Computed values

one rhenium atom on an unsupported 1H-phase NbS₂ monolayer with one sulfur vacancy on the upper side; rev-vdW-DF2 (remark: the same calculation in r2SCAN+rVV10 missed its lab check); E_b at the lowest-energy site, relative to the free atom (positive = bound) 5.93 eV; E_TS − E_free atom for penetration through the sheet -4.18 eV; ΔE at the most stable site vs. bulk Re 2.15 eV; ΔE_TS for passing through the sheet (ref. bulk Re) 3.90 eV; energy change from an adatom on the pristine sheet to the most stable site 0.78 eV; E_TS for penetration vs. adatom on the pristine sheet 2.53 eV